r2SCAN+rVV10 gives the etch step (*N)2(*NH)SnF + HF(g) + H2O(g) → (*N)2SnF2···*NH2 + H2O(g) (HF adding across the Sn-N back bond (to *NH), with H2O as the proton's relay; Sn in place of the reacting Si atom) on (0001)-oriented β-Si₃N₄ covered by NH₂ and NH species at respective areal densities of 6.0 and 6.0 per nm² (cell area 1.50 nm²) (remark: not checked against measurements) a simultaneous adsorption energy of both reactant molecules (below zero when bound) of -1.52 eV. HSE06-D3(BJ)//r2SCAN+rVV10 gives the etch step (*O)2SiF(OH) + HF(g) + NH3(g) → (*O)SiF2(OH) + *OH + NH3(g) (HF breaking the Si-O back bond, with NH3 as the proton's relay) on hydroxylated α-quartz SiO₂(0001) surface with a geminal silanol density of 9.7 OH/nm² (1.44 nm² supercell) (remark: not checked against measurements; a proton is already shared or passed in the adsorbed state) a joint adsorption energy of both molecules prior to reaction, with negative values for bound states of -1.34 eV. HSE06-D3(BJ)//r2SCAN+rVV10 predicts that the etch step *GaCl + *N + HF(g) + H2O(g) → *GaCl-F + *N-H + H2O(g), where F is shared with Ga and Ga (HF splitting its H-F bond over GaCl and N, with H2O as the proton's relay) on GaN(0001) with Cl:Ga(top) = 3:4 (N site, starting N-Ga bonds (Å): 1.93, 1.94, 1.95, 1.98, cell 1.05 nm²) (remark: not checked against measurements; other bonds change too; the polar slab has an unscreened field) has a joint adsorption energy of both molecules prior to reaction, with negative values for bound states of -1.24 eV. RPBE//r2SCAN+rVV10 gives the etch step (*Ge)(*GeH)2Ge(OH) + H2O(g) + H2O(g) → (*Ge)(*GeH)Ge(OH)2 + *GeH2 + H2O(g) (H2O breaking the Ge-Ge chain bond, with a second H2O as the proton's relay) on Ge(110):H (1 H per top Ge) (cell area 1.36 nm²) (remark: not checked against measurements) a simultaneous adsorption energy of both reactant molecules (below zero when bound) of -0.35 eV, an energy of the separated products relative to the separated reactants of 1.51 eV, a reaction energy ΔEr (free reactants to adsorbed products, desorption excluded) of 1.46 eV and an E_des of the gaseous product of 0.05 eV.